## gamma-silicon nitride (space group Fd-3m), at 4 GPa
LDA results
remark: doubtful: it includes the strain energy of another functional's geometry
enthalpy relative to the I-43d structure: -38.54 meV/atom